Simulation summary

Calculations on Bi10MnTe7 in P-3m1, no. 164 with r2SCAN+U+rVV10 yield a volume of 34 Å³ per atom.